First-principles data

RPBE//rev-vdW-DF2 run on bond scission of adsorbed BHF2 that gives BF2* and H* on rhodium (100) (remark: no saddle was found on the path) finished: energy of the proposed path's top above the adsorbed reactant = 0.00 eV, energy of the proposed path's top relative to the gas-phase reactant = 0.04 eV